Computed values

Crystal, Case, Theory, Remark, BE(Ti 2p3/2) relative to the Fermi edge with single-line experimental calibration [eV]
bare TiN(100) surface, "surface Ti atom (bonded to 5 N, and to C of the adsorbate; 0.1 Å above the adsorbate-free surface's top heavy atom) beside the adsorbed product of the step AlMe2(OiPr) → AlMe(OiPr)* + Me*, coverage 0.86 per nm²", r2SCAN ΔSCF on r2SCAN+rVV10 geometries, "its lab check passed, but had no case like this; the program warned about the relaxation's electronic state; its calibration, in a metal, may not carry over; the product may have lower forms", 455.05
pristine C54 TiSi2(001), "surface Ti atom (bonded to 8 Si, and to Cl of the adsorbate; level with the adsorbate-free surface's top heavy atom; one of 2 alike) beside reacted SiMe2Cl2 (split into C2H6ClSi (on Si and Ti) and Cl (on Ti)), coverage 0.64 per nm²", r2SCAN ΔSCF on r2SCAN+rVV10 geometries, "its lab check passed, but had no case like this; the thin slab distorts; the surface is metastable, as it has a lower form; its calibration, in a metal, may not carry over; other products may be lower", 453.98